Crystal	System	Functional	Remark	Interatomic distance r(Al–Si) to the 6th closest Si atom [Å]	Al–Si stretching force constant for the 6th nearest Si atom [eV/Å²]
4H-SiC	Al_i defect, 4H, q = +1	HSE06	from a small supercell, whose images affect the defect strongly	2.49	6.6